First-principles data

formula	symmetry	system	method	A_iso(¹³C) [MHz]	b(¹³C) (where A∥ = a + 2b) [MHz]	integrated spin magnetization in the atom's Voronoi volume [electrons]
4H-SiC	P63mc	Ga on Si's site next to interstitial O, 4H polytype, charge 0, spin 1/2, on the quasi-cubic site of Si, about Cs symmetry, nucleus: C with 1 O at 1.35 Å and 2 Si at 1.81 Å, with the most spin	PBEsol on HSE06 geometries	57.6	58.8	0.588
C	Fd-3m	Ag on C's site, charge +2, spin 1/2, about C3v symmetry, nucleus: C with 4 C at 1.52 to 1.54 Å, 5.45 Å from the atom with the most spin, mean of 3 alike	PBEsol on HSE06 geometries	5.84	1.11	0.008